Calculated properties

Calculations on a neutral Pt vacancy in HfMn2Pt9 [P4/mmm] (site 1c at 0.5 0.5 0, Pt-rich) with DFT (r2SCAN) yield a unrelaxed formation energy of 1.96 eV and a change of net moment of -0.3 μB.